DFT results

HSE06 gives Al₄NiPt₂ (space group R-3m) a lowest zone-centre optic mode frequency (negative when imaginary) of 38.69 cm^-1.
PBEsol predicts that In₂Lu₂La₂O (space group I4/mmm) has a lowest zone-centre optic mode frequency (negative when imaginary) of 68.65 cm^-1.
PET-OMAD-S (machine-learned potential) predicts that SnPb₄Se₃Te₂ (space group I4mm) has a lowest zone-centre optic mode frequency (negative when imaginary) of -61.89 cm^-1.
PBEsol predicts that ScLuCs₂Se₄ (space group R-3m) has a lowest zone-centre optic mode frequency (negative when imaginary) of 36.05 cm^-1.